DFT results

spinel magnesium orthogermanate, +3% uniaxial deformation along [001]
functional: QSGW
calculated E_g (direct): 7.312 eV
expt.: Mg2GeO4 (spinel, Fd-3m): optical gap 5.1 eV (film, spectroscopic ellipsometry)

Si [P21/m], at 2 GPa
functional: r²SCAN0
calculated E_g (direct): 1.565 eV
expt.: Si (Fd-3m) at ambient pressure: smallest direct gap 3.4 eV (300 K)

tetragonal GeSi₃ [I4̄2d], +1.5% uniaxial deformation along [100]
functional: mBJ
calculated E_g (direct): 1.235 eV

Cu3NbSe3Te [R3m]
functional: DD-RSH-CAM
calculated E_g (direct): 2.830 eV

K2NaLiZn2Se4 [C222]
functional: r²SCAN+SOC
calculated E_g (direct): 2.043 eV

monoclinic Sn₇GeAs₈Se₈ [P2], at a pressure of 3 GPa
functional: HSE06+D3(BJ)
calculated E_g (direct): 1.900 eV

NaBaSeF [P4/nmm]
functional: QSGW
calculated E_g (direct): 5.272 eV

delafossite copper aluminum oxide [R3̄m]
functional: DFT-HSE06
calculated E_g (direct): 3.998 eV

RbAgBr2 [R-3m]
functional: GW (G₀W₀@r²SCAN)
calculated E_g (direct): 4.287 eV

zinc-blende CdTe [F-43m], +4.5% uniaxial strain along [110], other dimensions held
functional: DFT-PBEsol
calculated E_g (direct): 0.442 eV
expt.: unstrained CdTe (β, F-43m): band gap 1.44 eV (300 K)

ilmenite-type magnesium titanate, -3% uniaxial deformation along [0001]
functional: DD-r²SCANH
calculated E_g (direct): 5.974 eV
expt.: unstrained MgTiO3 (R-3): band gap 3.7 eV (298 K)

tetragonal InGaAl₂Sb₄ [P4̄2m]
functional: evGW0@r²SCAN
calculated E_g (direct): 1.236 eV

trigonal GaAl₂NP₂ [P3m1], (0001) biaxial strain, ε_∥ = +1%, ε_⊥ = 0
functional: DFT-r2SCAN
calculated E_g (direct): 0.560 eV

monoclinic AgAu₂TeSe₃I [Cm]
functional: DFT-PBEsol
calculated E_g (direct): 0.529 eV

triclinic Zn₃CdAl₂P₂N₈ [P1]
functional: DFT-HSE06
calculated E_g (direct): 3.591 eV

Pb3SnSe2Te2 [R3m]
functional: DFT-HSE06
calculated E_g (direct): 0.591 eV